Calculated properties

Within r²SCAN+rVV10, amorphous 63.4SiO2–36.6SrO (mol%) (remark: a learned potential made the glass) is found to have a harmonic specific heat at 500 K of 0.714 J/g·K and a harmonic specific heat at 600 K of 0.752 J/g·K.
Within r²SCAN+rVV10, amorphous 55SiO2-34GeO2-11CaO (mol%) (remark: a learned potential made the glass) is found to have a harmonic specific heat at 100 K of 0.247 J/g·K, a harmonic specific heat at 150 K of 0.373 J/g·K, a harmonic specific heat at 200 K of 0.473 J/g·K, a harmonic specific heat at 250 K of 0.555 J/g·K, a harmonic specific heat at 300 K of 0.622 J/g·K and a harmonic specific heat at 400 K of 0.721 J/g·K.
a-N48.8Si51.2 (mass density 3.1 g cm⁻³) was studied in r²SCAN+rVV10 (remark: a learned potential made the glass), where its p equals 4.9 GPa.
a-Ge21S79 was studied in r²SCAN+rVV10 (remark: a learned potential made the glass), where its harmonic specific heat at 100 K equals 0.307 J/g·K, its harmonic specific heat at 150 K equals 0.405 J/g·K, its harmonic specific heat at 200 K equals 0.469 J/g·K, its harmonic specific heat at 250 K equals 0.511 J/g·K, its harmonic specific heat at 300 K equals 0.538 J/g·K and its harmonic specific heat at 400 K equals 0.568 J/g·K.
Sc substituting for Si (Sc_{Si}) in a-Si40N40O20 (mean across sites) was studied in r²SCAN (remark: the same calculation in HSE06 failed its lab check in oxides; a learned potential made the glass), where its trap level E_t − E_v (0/−) equals 0.38 eV.
amorphous 70HfO2-19SrO-11ZrO2 (mol%) was studied in r²SCAN+rVV10 (remark: a learned potential made the glass), where its 300 K min. thermal conductivity (Cahill-Pohl) equals 0.84 W m-1 K-1, its high-T Cahill-Watson-Pohl minimum thermal conductivity equals 0.91 W m-1 K-1, its speed of sound (longitudinal) equals 4.61 km/s and its transverse speed of sound equals 2.38 km/s.
Within HSE, F substituting for O (F_{O}) in a-La18.18Hf18.18O63.64 (mean across sites) (remark: this method missed its lab check; a learned potential made the glass; only 2 of 6 sites gave a value) is found to have a vertical (Franck–Condon) 0 → +1 transition level above the VBM of 3.78 eV and a vertical defect level below E_c, charge state 0 to +1 of 1.53 eV.
amorphous Sb16Ge9Se75 was studied in r²SCAN+rVV10 (remark: a learned potential made the glass; this method failed its lab check; its conductivities tend to be low), where its thermal conductivity at 100 K from Allen-Feldman theory equals 0.126 W m-1 K-1, its thermal conductivity at 150 K from Allen-Feldman theory equals 0.132 W m-1 K-1, its thermal conductivity at 200 K from Allen-Feldman theory equals 0.134 W m-1 K-1, its thermal conductivity at 250 K from Allen-Feldman theory equals 0.136 W m-1 K-1, its thermal conductivity at 400 K from Allen-Feldman theory equals 0.137 W m-1 K-1 and its thermal conductivity at 500 K from Allen-Feldman theory equals 0.137 W m-1 K-1.